Simulation summary

Task: estimate the DD-PBE0 on HSE06 geometries result for the Rh(Hf) defect in monoclinic hafnium(IV) oxide (P21/c) (charge 0, spin 1/2, about C1 symmetry, nucleus: Rh with 6 O at 1.91 to 2.17 Å, part of the defect and with the most spin) (remark: transition-metal guests' couplings missed their lab check; the orbital term is left out, and may be large).
Answer: isotropic ¹⁰³Rh hyperfine coupling a 39.2 MHz and axial ¹⁰³Rh hyperfine coupling b (A∥ = a + 2b) 21.1 MHz